First-principles data

At the BLYP level, In substituting for Sn in chalcopyrite CdSnAs2 (I-42d) (1 in 8) (remark: doubtful) shows a total spin moment per cell of 0.002 Bohr magnetons and a largest single-site spin moment (m_max) of 0.000 Bohr magnetons.
At the DFT-LDA level, a neutral Sr-site vacancy (V_{Sr}) in SrCa2WN4 (Pmn21) (calculated in a cell of 32 atoms) shows a total spin moment per cell of 2 Bohr magnetons and a largest single-site spin moment (m_max) of 0.226 Bohr magnetons.
At the BLYP+D3(BJ) level, Pb substituting for Ag in CaAg2C2O6 (R-3) (1 in 8) shows a total spin moment per cell of 0.968 Bohr magnetons and a largest single-site spin moment (m_max) of 0.237 Bohr magnetons.
At the DFT-LDA level, Pd substituting for Ca (Pd_{Ca}) in lime (CaO) (substitution level 1/16) shows a total spin moment per cell of 2 Bohr magnetons and a largest single-site spin moment (m_max) of 1.140 Bohr magnetons.
At the DFT (r2SCAN) level, P substituting for O (P_{O}) (site 1 of 4) in Sr2GeO4 (P21/c) (substitution level 1/16) shows a total spin moment per cell of 1 Bohr magnetons and a largest single-site spin moment (m_max) of 0.397 Bohr magnetons.
At the r2SCAN+D3(BJ)-ATM level, a neutral Br interstitial in Fr4ClBr3 (Pm-3m) (32-atom cell) shows a total spin moment per cell of 1 Bohr magnetons and a largest single-site spin moment (m_max) of 0.444 Bohr magnetons.
At the DFT (PBEsol) level, Ba substituting for La (Ba_{La}) in SrLa2O4 (Cmcm) (Ba doping level: 25%) shows a total spin moment per cell of 1 Bohr magnetons and a largest single-site spin moment (m_max) of 0.183 Bohr magnetons.
According to DFT (r2SCAN), Ru substituting for Te in TeO3 (R-3c) (1 in 8) has a total spin moment per cell of 2.001 Bohr magnetons and a largest single-site spin moment (m_max) of 1.259 Bohr magnetons.